Ba2Si (space group Pnma) / r2SCAN+rVV10 / crystallographic density Dx 4.44 g/cm³ / E_hull (compound itself excluded from the hull) -40 meV atom⁻¹ / atomisation energy per atom 3.56 eV per atom
PtW3 (space group Pm-3n) / DFT (r2SCAN) / crystallographic density Dx 19.77 g/cm³ / E_hull (compound itself excluded from the hull) 163 meV atom⁻¹ / atomisation energy per atom 7.36 eV per atom / D(EF) 0.88 per eV per atom
CuNi2TbSi6 (space group P4/nmm) / DFT (r2SCAN) / crystallographic density Dx 5.67 g/cm³ / E_hull (compound itself excluded from the hull) 92 meV atom⁻¹ / D(EF) 0.27 per eV per atom
Bi2HgBa2 (space group Immm) / r2SCAN+rVV10 / crystallographic density Dx 7.68 g/cm³ / E_hull (compound itself excluded from the hull) 70 meV atom⁻¹ / atomisation energy per atom 2.92 eV per atom / D(EF) 0.04 per eV per atom
PaCsF6 (space group R-3) / r2SCAN+rVV10 / crystallographic density Dx 5.45 g/cm³ / E_hull (compound itself excluded from the hull) -4 meV atom⁻¹ / atomisation energy per atom 5.51 eV per atom
BaB2C6 (space group Cm) / DFT (r2SCAN) / crystallographic density Dx 3.17 g/cm³ / atomisation energy per atom 6.93 eV per atom / D(EF) 0.026 per eV per atom
KTi2Ni3Sb3 (space group P3m1) / DFT (r2SCAN) / crystallographic density Dx 5.98 g/cm³ / E_hull (compound itself excluded from the hull) 80 meV atom⁻¹ / atomisation energy per atom 4.06 eV per atom / D(EF) 0.55 per eV per atom
TiS2 (space group P-3m1) / DFT (r2SCAN) / crystallographic density Dx 3.07 g/cm³ / E_hull (compound itself excluded from the hull) -33 meV atom⁻¹ / atomisation energy per atom 5.03 eV per atom; vs experiment: density 3.27 g/cm³ (C6), cohesive energy 4.94 eV per atom (heats of formation)